DFT results

Formula; Theory; Remark; Result
GaP(110) on a La2Hf2O7(110) substrate; r²SCAN+rVV10 with HSE06 band edges; -; "valence-band edge of GaP above that of La2Hf2O7 2.62 eV; conduction-band edge of GaP above that of La2Hf2O7 -1.07 eV"
Ia-3 Dy2O3(110) on P42/nmc ZrO2(100); r²SCAN+rVV10 with HSE06 band edges; 4f levels left out; "valence-band edge of Dy2O3 above that of ZrO2 -0.101 eV; conduction-band edge of Dy2O3 above that of ZrO2 -0.301 eV"
Fm-3m BaF2(110) on Fm-3m SnF3(110); r²SCAN+rVV10 with HSE06 band edges; -; "valence-band edge of BaF2 above that of SnF3 -0.663 eV; conduction-band edge of BaF2 above that of SnF3 4.20 eV"
monoclinic Al2O3(100) on a LiCoO2(10-14) substrate; r²SCAN+rVV10 with HSE06 band edges; -; "valence-band edge of Al2O3 above that of LiCoO2 -1.05 eV; conduction-band edge of Al2O3 above that of LiCoO2 1.33 eV"
Fm-3m Ar(111) on C2221 Y3TaO7(110); r²SCAN+rVV10 with HSE06 band edges; -; "valence-band edge of Ar above that of Y3TaO7 -3.69 eV; conduction-band edge of Ar above that of Y3TaO7 1.66 eV"
Ar(100) on a LiCl(100) substrate; r²SCAN+rVV10 with HSE06 band edges; -; "valence-band edge of Ar above that of LiCl -3.09 eV; conduction-band edge of Ar above that of LiCl -0.570 eV"
Fm-3m NaI(100) on P4/nmm BaHI(001); r²SCAN+rVV10 with HSE06 band edges; -; "valence-band edge of NaI above that of BaHI -0.615 eV; conduction-band edge of NaI above that of BaHI 0.360 eV"
P63mc BeO(10-10) on Pnma SnS(100); r²SCAN+rVV10 with HSE06 band edges; -; "valence-band edge of BeO above that of SnS -4.05 eV; conduction-band edge of BeO above that of SnS 4.32 eV"